- amorphous HfO2 surface with an OH density of 6.7 nm⁻², reaction SiMe3Cl → SiMe3* + Cl* (SiMe3Cl = chlorotrimethylsilane), 1.19 nm² supercell, gas pressure 10 Pa: transition-state theory on optB88-vdW//r2SCAN+rVV10 (remark: r2SCAN+rVV10 missed its lab check on sticking probabilities; a lower path may exist; one patch of a glass that a learned potential made; with estimated vibrations) log10(k/s⁻¹) from the adsorbed state at 250 °C 1.4
- amorphous SiO2 surface with an OH density of 4.1 nm⁻², reaction hexyne → C6H10(HO)* (in which the surface's Si-O bond parts, with what it took from the surface in brackets; hexyne = 3-hexyne), 1.45 nm² supercell, gas pressure 10 Pa: transition-state theory on HSE06-D3(BJ)//r2SCAN+rVV10 (remark: r2SCAN+rVV10 missed its lab check on sticking probabilities; one patch of a glass that a learned potential made; the slab has a lower form; with estimated vibrations) log10(k/s⁻¹) from the adsorbed state at 250 °C -8.4
- bare copper(111), reaction [C6H5S]* + Ru(EtCp)2 → EtCp* + [C6H5S]Ru(EtCp) (Ru(EtCp)2 = bis(ethylcyclopentadienyl)ruthenium) at a full inhibitor layer of benzenethiol (bound by PhSH → C6H5S* + ½ H2; 5.4 per nm²), 1.48 nm² supercell, gas pressure 10 Pa: transition-state theory on optB88-vdW//r2SCAN+rVV10 (remark: not checked against measurements; a surface atom is drawn up, over an unknown barrier; an inhibitor lifts off the surface, over an unknown barrier; an unconfirmed saddle; with estimated vibrations) log10(k/s⁻¹) from the adsorbed state at 250 °C -8.7
- bare molybdenum(110), reaction [C4H9S]* + MoCp2H2 → H* + [C4H9S]MoH(C5H5)2 (MoCp2H2 = bis(cyclopentadienyl)dihydridomolybdenum) at a full inhibitor layer of butanethiol (bound by BuSH → C4H9S* + ½ H2; 5.9 per nm²), 1.54 nm² supercell, gas pressure 10 Pa: transition-state theory on rev-vdW-DF2//r2SCAN+rVV10 (remark: not checked against measurements; a higher saddle may lie on the way; from a constrained structure, not a true saddle; other bonds change too; the top may be a constrained point on the way into the layer; with estimated vibrations) log10(k/s⁻¹) from the adsorbed state at 250 °C -37.8
- amorphous Al2O3 surface with an OH density of 7.2 nm⁻², reaction O-H* + Ru(EtCp)(dmpd) → O-Ru(dmpd)* + EtCpH (Ru(EtCp)(dmpd) = (2,4-dimethylpentadienyl)(ethylcyclopentadienyl)ruthenium), 1.11 nm² supercell, gas pressure 10 Pa: transition-state theory on rev-vdW-DF2//r2SCAN+rVV10 (remark: this method missed its lab check on sticking probabilities; crowded by its periodic images; one patch of a glass that a learned potential made; the slab has a lower form; with estimated vibrations) log10(k/s⁻¹) from the adsorbed state at 250 °C -4.1
- AlN(0001) with θ(NH2) = 0.75 and θ(NH3) = 0.25 per top-layer Al atom, reaction N-H* + HfCp2Me2 → N-Hf(C5H5)Me2* + CpH (HfCp2Me2 = bis(cyclopentadienyl)dimethylhafnium), 1.00 nm² supercell, gas pressure 10 Pa: transition-state theory on rev-vdW-DF2//r2SCAN+rVV10 (remark: this method missed its lab check on sticking probabilities; crowded by its periodic images; the polar slab has an unscreened field) log10(k/s⁻¹) from the adsorbed state at 250 °C -12.4
- bare Ru(0001), reaction Hf(NO3)4 → Hf(NO3)4* (between the inhibitors) at a full inhibitor layer of acetylacetone (enol) (bound by Hacac → C5H7O2* + ½ H2; 2.5 per nm²), 1.57 nm² cell, gas at 10 Pa: transition-state theory on rev-vdW-DF2//r2SCAN+rVV10 (remark: not checked against measurements; from a constrained structure, not a true saddle; the adsorbed precursor is ionized, so this holds only at about one per cell; the inhibitors move aside, over an unknown barrier; the top may be a constrained point on the way into the layer; with estimated vibrations) log10(k/s⁻¹) from the adsorbed state at 250 °C 3.6
- Si(100)-2×1 fully covered by H–Si–Si–OH dimers with the same orientation along the row, reaction O-[C3H9Si]* + Ru(EtCp)2 → O-Ru(EtCp)* + [C3H9Si]EtCp (Ru(EtCp)2 = bis(ethylcyclopentadienyl)ruthenium) at a full inhibitor layer of (dimethylamino)trimethylsilane (bound by SiMe3(NMe2) + H* → SiC3H9* + C2H7N; 3.4 per nm²), less one molecule per cell,, 1.18 nm² supercell, gas pressure 10 Pa: transition-state theory on HSE06-D3(BJ)//r2SCAN+rVV10 (remark: not checked against measurements; from a constrained structure, not a true saddle; with estimated vibrations) log10(k/s⁻¹) from the adsorbed state at 250 °C -39.2
- Cu2O(100) with 5.6 bridging OH per nm² (a model of copper's native oxide), reaction O-H* + RuO4 → O* and (RuO4·H)*, 1.43 nm² cell, gas at 10 Pa: transition-state theory on optB88-vdW//r2SCAN+rVV10 (remark: r2SCAN+rVV10 missed its lab check on sticking probabilities; an electron probably moves on adsorption; its electronic state is in doubt) log10(k/s⁻¹) from the adsorbed state at 250 °C 6.2
- bare tungsten(110), reaction MoCl5 → MoCl5* (between the inhibitors) at a full inhibitor layer of C6H6 (bound by C6H6 → C6H5* + ½ H2; 2.7 per nm²), 1.48 nm² supercell, gas pressure 10 Pa: transition-state theory on optB88-vdW//r2SCAN+rVV10 (remark: not checked against measurements; each molecule is taken to wait as the bound ion; from a constrained structure, not a true saddle; the adsorbed precursor is ionized, so this holds only at about one per cell; the inhibitors move aside, over an unknown barrier; the top may be a constrained point on the way into the layer; with estimated vibrations) log10(k/s⁻¹) from the adsorbed state at 400 °C -0.7
- amorphous TiO2 surface with an OH density of 4.1 nm⁻², reaction O-H* + MoO2(acac)2 → O-MoO(OH)(acac)2* (MoO2(acac)2 = bis(acetylacetonato)dioxomolybdenum), 1.46 nm² supercell, gas pressure 10 Pa: transition-state theory on optB88-vdW//r2SCAN+rVV10 (remark: r2SCAN+rVV10 missed its lab check on sticking probabilities; a higher saddle may lie on the way; a lower path may exist; a lower, reacted state exists; one patch of a glass that a learned potential made; with estimated vibrations) log10(k/s⁻¹) from the adsorbed state at 250 °C 1.8
- a-WO3 surface (4.1 OH nm⁻²) representing the native oxide of tungsten, reaction MoCl5 → MoCl4* + Cl* at a full inhibitor layer of bis(dimethylamino)dimethylsilane (bound by SiMe2(NMe2)2 + 2 H* → SiC4H13N* + C2H7N; 2.0 per nm²), less one molecule per cell,, 1.46 nm² supercell, gas pressure 10 Pa: transition-state theory on HSE06-D3(BJ)//r2SCAN+rVV10 (remark: not checked against measurements; an unconfirmed saddle; one patch of a glass that a learned potential made; with estimated vibrations) log10(k/s⁻¹) from the adsorbed state at 400 °C 5.0
- amorphous Si3N4 with 4.3 NH2 and 4.3 NH per nm², reaction N-H* + Hf(MeCp)2Me2 → N-Hf(MeCp)2Me* + CH4 (Hf(MeCp)2Me2 = dimethylbis(methylcyclopentadienyl)hafnium) at a full inhibitor layer of acetylacetone (enol) (bound by Hacac + NH2* → C5H7O2* + NH3; 3.4 per nm²), 1.16 nm² cell, gas at 10 Pa: transition-state theory on rev-vdW-DF2//r2SCAN+rVV10 (remark: not checked against measurements; from a constrained structure, not a true saddle; its edge-sharing tetrahedra may be unusually reactive; one patch of a glass that a learned potential made; the slab has a lower form; with estimated vibrations) log10(k/s⁻¹) from the adsorbed state at 250 °C -70.7
- bare Pt(111), reaction MoO2Cl2 → MoO2Cl* + Cl* at a full inhibitor layer of butanethiol (bound by BuSH → C4H9S* + ½ H2; 5.4 per nm²), 1.67 nm² cell, gas at 10 Pa: transition-state theory on optB88-vdW//r2SCAN+rVV10 (remark: not checked against measurements; from a constrained structure, not a true saddle; the top may be a constrained point on the way into the layer; with estimated vibrations) log10(k/s⁻¹) from the adsorbed state at 400 °C -0.3
- hydroxylated ZrO2(-111) in the monoclinic phase, with 4.5 bridging OH/nm², reaction O-[C4H12NSi]* + Ru(EtCp)2 → O-Ru(EtCp)* + [C4H12NSi]EtCp* (Ru(EtCp)2 = bis(ethylcyclopentadienyl)ruthenium) at a full inhibitor layer of bis(dimethylamino)dimethylsilane (bound by SiMe2(NMe2)2 + H* → SiC4H12N* + C2H7N; 2.3 per nm²), less one molecule per cell,, 1.33 nm² supercell, gas pressure 10 Pa: transition-state theory on rev-vdW-DF2//r2SCAN+rVV10 (remark: not checked against measurements; from a constrained structure, not a true saddle; with estimated vibrations) log10(k/s⁻¹) from the adsorbed state at 250 °C -51.1
- clean TiN(100), reaction MoCl5 → MoCl4* + Cl* at a full inhibitor layer of benzotriazole (bound by benzotriazole → C6H4N3* + ½ H2; 5.0 per nm²), less one molecule per cell,, 1.78 nm² supercell, gas pressure 10 Pa: transition-state theory on optB88-vdW//r2SCAN+rVV10 (remark: not checked against measurements; from a constrained structure, not a true saddle; its electronic state is in doubt; the adsorbed precursor is ionized, so this holds only at about one per cell; the rate leaves out the wait in a deeper state, so may be far too fast; the top may be a constrained point on the way into the layer; with estimated vibrations) log10(k/s⁻¹) from the adsorbed state at 400 °C 0.5